Crystal  Symmetry  Theory  Mean nearest-neighbour (NN) distance of tin for a coordination number of 2 [Å]
Cs4Zn2SnSi  Amm2  HSE06 hybrid DFT  2.621